Calculated properties

Formula & Symmetry & System & Method & Result \\
\hline
diamond cubic Si & Fd-3m & Zn on Si's site next to interstitial Cu, charge 0, spin 1/2, about Cs symmetry, nucleus: Si with 4 Si at 2.35 to 2.36 Å, 3.86 Å from the atom with the most spin, mean of 2 alike & DD-PBE0 on HSE06 geometries & Voronoi spin population of the atom 0.023 electrons \\
α-quartz SiO2 & P3221 & Tc on Si's site, charge +2, spin 1/2, about C2 symmetry, nucleus: Si with 4 O at 1.58 to 1.74 Å, 3.28 Å from the atom with the most spin, mean of 2 alike & HSE06 & Voronoi spin population of the atom 0.002 electrons; p contribution to the site's PAW-sphere spin magnetisation 0.001 electrons; d contribution to the site's PAW-sphere spin magnetisation 0.001 electrons \\
monoclinic zirconium(IV) oxide & - & Cl$_{\mathrm{O}}$, charge 0, spin 1/2, on the O site with 3 Zr at a mean 2.09 Å, about C1 symmetry, nucleus: Zr with 6 O at 2.10 to 2.27 Å and 1 Cl at 2.44 Å, with the most spin & r2SCAN on HSE06 geometries & Voronoi spin population of the atom 0.346 electrons \\
sinoite (disilicon dinitride oxide) & - & B$_{\mathrm{Si}}$, charge +1, spin 1, about C1 symmetry, nucleus: Si with 1 O at 1.60 Å and 3 N at 1.70 to 1.82 Å, 1.82 Å from the atom with the most spin & HSE06 & Voronoi spin population of the atom -0.004 electrons; local s-channel spin population (PAW-sphere projection) -0.003 electrons; p contribution to the site's PAW-sphere spin magnetisation -0.008 electrons; d contribution to the site's PAW-sphere spin magnetisation 0.002 electrons \\
4H-SiC & P63mc & Ti on Si's site next to a vacancy of Si, 4H polytype, charge -2, spin 1, on the hexagonal site of Si and the quasi-cubic site of Si, about Cs symmetry, nucleus: Si with 4 C at 1.83 to 1.91 Å, 1.83 Å from the atom with the most spin, mean of 2 alike, the 2nd highest in isotropic coupling's size of 3 such & HSE06 & Voronoi spin population of the atom 0.008 electrons; local s-channel spin population (PAW-sphere projection) -0.003 electrons; p contribution to the site's PAW-sphere spin magnetisation -0.005 electrons; d contribution to the site's PAW-sphere spin magnetisation 0.009 electrons \\
m-hafnium(IV) oxide & - & Nb$_{\mathrm{Hf}}$, charge -1, spin 1, about C1 symmetry, nucleus: Nb with 7 O at 2.11 to 2.28 Å, part of the defect and with the most spin & DD-PBE0 on HSE06 geometries & Voronoi spin population of the atom 1.478 electrons \\
diamond (carbon) & - & V$_{\mathrm{C}}$, charge +1, spin 1/2, about C2v symmetry, nucleus: C with 3 C at 1.48 to 1.50 Å, with the most spin, mean of 2 alike & r2SCAN on HSE06 geometries & Voronoi spin population of the atom 0.517 electrons \\
hexagonal lanthanum sesquioxide & - & V$_{\mathrm{O}}$, charge -2, spin 1, on the O site with 4 La at a mean 2.39 Å, about C3v symmetry, nucleus: La with 6 O at 2.42 to 2.81 Å, with the most spin & DD-PBE0 on HSE06 geometries & Voronoi spin population of the atom 0.434 electrons \\